Task: estimate the r2SCAN meta-GGA result for a Ti-on-Sc substitution (TiSc) in trigonal Sc3RuGa3Ge2 (#157) (1 out of 9).
Answer: DOS within ~0.4 eV of EF 0.277 states/eV per atom

Q: What does HSEsol give for a Ni-on-Zn substitution (NiZn) in tetragonal Ti2RuZn (#123) (1 out of 8)?
A: The DOS within ~0.4 eV of EF is 0.378 states/eV per atom.

Task: estimate the TPSS result for a neutral Hf vacancy (VHf) (site 1 of 3) in triclinic Hf3Zr4CN6 (#1) (28-atom simulation cell).
Answer: DOS within ~0.4 eV of EF 0.250 states/eV per atom

Task: estimate the HSE06 hybrid DFT result for a neutral Pt-on-Se antisite (PtSe) (next to 2 Sn and 1 Ti) in monoclinic TiSn2PtSe8 (#10) (24-atom simulation cell).
Answer: DOS within ~0.4 eV of EF 0.054 states/eV per atom

Task: estimate the r2SCAN+SOC result for a neutral C vacancy (VC) (next to 5 Nb and 1 Ta) in triclinic TiNb4TaC6 (#1) (36-atom simulation cell).
Answer: DOS within ~0.4 eV of EF 0.327 states/eV per atom

Task: estimate the r2SCAN+rVV10 result for a neutral Mg vacancy in MgMoFe4 (F-43m) (24-atom cell) (remark: doubtful).
Answer: DOS within ~0.4 eV of EF 0.651 states/eV per atom, spin polarization ratio near the Fermi energy 8.44 %, total spin moment ms of the cell 29.93 μB and maximum local spin moment 2.529 μB

Q: What does r2SCAN+D3(BJ) give for a neutral Se-on-S antisite (SeS) (site 2 of 4) in trigonal Pt5S4Se5Te (#156) (45-atom simulation cell)?
A: The DOS within ~0.4 eV of EF is 0.236 states/eV per atom.

Q: What does rev-vdW-DF2 give for Zn substituting for Fe in HfFeAl5 (P4/mmm) (1 in 4)?
A: The DOS within ~0.4 eV of EF is 0.386 states/eV per atom.